We ran HSE on O vacancy with added F near the amorphous HfO₂/amorphous Al₂O₃ interface (1.9 Å into the a-HfO₂ from interface 1) (remark: one site in one model) and found that its net spin moment (charge state +1) is 0.00 μB, its length of the F atom's shortest bond, to Hf (charge state +1) is 2.134 Å and its intrinsic atomic orbital (IAO) charge of the F atom (charge state +1) is -0.51 e.
When Zn_i in amorphous Pd₈₀Si₂₀ (initially placed in the largest voids and relaxed, averaged over sites) is calculated with RPBE on r2SCAN geometries (remark: the same calculation in r2SCAN missed its lab check; a learned potential made the glass; single hops understate the barrier to diffusion), the barrier of the easiest single hop is 0.67 eV.
When N_O in A-lanthanum sesquioxide (μ_tot(q = +5) = 0 μB, μ_tot(q = +4) = 1 μB) is calculated with HISS (remark: an unsure charge correction; the host also self-traps holes; such barriers missed their lab check, and real ones can be far lower), the classical capture barrier from the configuration-coordinate curves (hole capture at charge +4) is 0.00 eV and the Marcus capture barrier (hole capture at charge +4) is 0.01 eV.
We ran RPBE//rev-vdW-DF2 on the reaction Cu(cyclo[CCHCHCHCH])(P(CH3)3)* → Cu(P(CH3)3)* + cyclo[CCHCHCHCH]* on Al/Cu-terminated θ-CuAl2(101) and found that its activation barrier from the adsorbed reactant is 0.23 eV.
We ran r2SCAN+rVV10 on the polar Pca2₁ phase of Hf₀.₇₅Zr₀.₂₅O₂ with 6.25 cat.% Mg and compensating vacancies on 3.12% of O sites (0 GPa, Hf₂₃Zr₇Mg₂O₆₂ quasirandom supercell, single configuration) (remark: not checked against measurements) and found that its mean optical permittivity is 4.67.
We ran r2SCAN molecular dynamics on one impact of a neutral 25 eV Ar atom on hydroxylated monoclinic HfO2(001), with 7.6 bridging OH per nm², after adding 7.6 HF per nm² (incident along the normal, aimed at a point 0.1 Å from the highest Hf atom, on a line that passes 0.70 Å from F at the top and 1.99 Å from H at the top, slab at 0 K, depths below the host's highest atom, negative above it) (remark: the total energy wasn't well conserved; one trajectory, not a mean) and found that its kinetic energy of the slab (at 1.2 fs) is 0.00 eV, its kinetic energy of the slab (at 7.1 fs) is 0.00 eV, its kinetic energy of the slab (at 13 fs) is 0.07 eV, its kinetic energy of the slab (at 20.4 fs) is 3.78 eV, its kinetic energy of the slab (at 29.8 fs) is 11.01 eV and its kinetic energy of the slab (at 49.4 fs) is 8.10 eV.
When a near-interfacial V_Ge center in a HfO₂-on-Ge(001) stack (in Ge, 1.8 Å from interface 1 (upper Ge(001) face in contact with HfO₂), site coordinated by 4 Ge) is calculated with TASK (remark: one site in one model; one charge is only metastable; includes a wider rearrangement of the stack; not converged with the cell's size; the same calculation in HSE06 missed its lab check), the transition level above valence band of Ge (+1/0) is 1.81 eV, the transition level above valence band of Ge (-2/-3) is 1.55 eV, the transition level above valence band of Ge (-2/-4) is 1.37 eV and the transition level above valence band of Ge (-3/-4) is 1.18 eV.
When Sc-doped antipolar orthorhombic Pbca HfO₂ with 6.25% Sc on the cation sites and 1.56% charge-compensating O vacancies on the O sites (in-plane lattice fixed to the polar phase's (001) plane at +2% biaxial strain, most stable orientation of this phase, one Hf₃₀Sc₂O₆₃ special quasirandom structure) is calculated with r2SCAN+rVV10, the effective coordination number of Sc is 6.3, the mean bond length of Sc is 2.156 Å, the effective coordination number of Hf is 6.7, the mean bond length of Hf is 2.143 Å, the effective coordination number of O is 3.4 and the mean bond length of O is 2.142 Å.
When the reaction Zn-O + H2 → Zn-H + H-O of one molecule with one Zn-O bond in amorphous ZnSnO3 (at one 2.06 Å bond picked as typical, with the attacked Zn bonded to 5 O, and the leaving O to 2 Sn and 2 Zn at angles of 104°, 109° and 110° to the bond) is calculated with r2SCAN+rVV10 (remark: this method missed its lab check on reaction energies; a learned potential made the glass; the search is unsure in glasses with a metal; reducing the cations instead may be far more favourable; the attacked bond doesn't fully break), the free energy of reaction (each gas at 1 bar, 25 °C) is 1.85 eV, the free energy of reaction (each gas at 1 bar, 400 °C) is 2.35 eV and the free energy of reaction (each gas at 1 bar, 900 °C) is 3.02 eV.
We ran HSE on the (Ga_Al + Ga_Al) complex in α-aluminum(III) oxide (charge -1, spin 1/2, about C1 symmetry, nucleus: Ga with 4 O at 1.98 to 2.27 Å, part of the defect and with the most spin) (remark: this charge is never the stable one; the isotropic part lacks core polarization) and found that its principal ⁶⁹Ga hyperfine value (smallest in size) is 9017 MHz, its principal ⁶⁹Ga hyperfine value (middle in size) is 9018 MHz and its principal ⁶⁹Ga hyperfine value (largest in size) is 9029 MHz.
When the O atom (of those within 4 Å) whose 1s level changes most at an O vacancy holding two H (charge 0) in amorphous In-Zn oxide (In:Zn = 1:3) is calculated with r2SCAN ΔSCF (remark: not checked against measurements; a learned potential made the glass; some sites include a lasting rearrangement of the glass), the core-level O 1s binding-energy shift (relative to its element's mean in the defect-free film, mean over 7 sites) is -0.34 eV, the core-level O 1s binding-energy shift (relative to its element's mean in the defect-free film, lowest of 7 sites) is -0.99 eV, the core-level O 1s binding-energy shift (relative to its element's mean in the defect-free film, highest of 7 sites) is 0.07 eV and the scatter (1σ) of the core-level O 1s binding-energy shift (over 7 sites) is 0.35 eV.
When an O atom (bonded to 2 In and 1 Ga at 1.85 to 2.21 Å) in a-InGaO (In:Ga = 1:2) (non-defective cell, melt-quench realization 6) is calculated with r2SCAN with semicore states (remark: such values missed their lab check; a learned potential made the glass; the sign means little, as η is near 1), the quadrupole coupling C_Q of ¹⁷O is 5.67 MHz.
We ran rev-vdW-DF2 on Mo(acac)3* → Mo(CH₃C(O)CC(CH₃)O)(acac)2* + H* on Al-modified Mo(110) (Al coverage 14.3 nm⁻²) (1.75 nm² cell, acac: acetylacetonate) (remark: this method missed its lab check on clean surfaces' barriers; the clean surface was searched harder than the layer; it binds differently on the clean surface) and found that its energy of the transition state less that on the clean surface, both relative to the gas is 5.24 eV.
When the product complex of the gas-phase protolysis Mo(N(CH3)2)4 + (CH3)2NNH2 → Mo(CH3N(CH3)NH)(N(CH3)2)3 + HN(CH3)2 (in the singlet electronic state) is calculated with ωB97X-D3(BJ), the H-N distance (bond that the reaction forms) is 1.02 Å and the H-N Mayer bond order (bond that the reaction forms) is 0.91.
We ran r2SCAN+rVV10 on wurtzite AlN with B on 8.33% of the cation sites and Y on 8.33% of the cation sites (stress-free, one quasi-random Al40B4Y4N48 cell) and found that its mean Bader charge of Al is 2.50 e.
When interstitial F near the interface of amorphous HfO2 on amorphous InGaZn4O7 (6.1 Å into the amorphous InGaZn4O7 from interface 1, bonded to 1 In + 1 Zn at charge -1, Fermi level at the VBM of amorphous InGaZn4O7, against F2 molecules) is calculated with r²SCAN (remark: one site in one model; not checked against measurements), the formation energy (charge -1) is -1.33 eV.